DFT results

compound, theory, closest atomic contact across the interface [angstrom], interface dipole potential [eV]
V2GaC(0001)/TiO2(101) (I41/amd) interface, r2SCAN+rVV10, 1.84, -0.205
HfN(100)/InGaP2(112) [zincblende (110)] interface, r2SCAN+rVV10, 2.56, -2.90